First-principles data

α-cristobalite SiO2(101) with 4.9 Cl per nm², etch step (*O)SiCl3 + HCl(g) → *OH + SiCl4(g) (HCl breaking the last Si-O back bond; once the site has reacted with 2 HCl), 1.63 nm² cell | rev-vdW-DF2//r2SCAN+rVV10 (remark: not checked against measurements) | reactant adsorption energy (negative if bound) -0.21 eV | reaction energy ΔE_r (free reactants → free products) 0.39 eV | reaction energy E_rxn (separated reactants to separated products, best of the sites sampled) 0.35 eV | reaction energy from separated reactants to adsorbed products 0.04 eV | desorption energy of the gas-phase product 0.35 eV
Ge(100)-(2×1), with one H on each dimer atom, etch step (*Ge)2(*GeH)GeF + HF(g) → (*Ge)2GeF2 + *GeH2 (HF breaking the Ge-Ge dimer bond), 1.28 nm² cell | rev-vdW-DF2//r2SCAN+rVV10 (remark: not checked against measurements) | reactant adsorption energy (negative if bound) -0.52 eV